Within DFT (PBE), ordered GeS0.2Se0.2Te0.6 [Cm] (+3% uniaxial strain along [010]) is found to have a mean atomic volume of 26 Å^3/atom.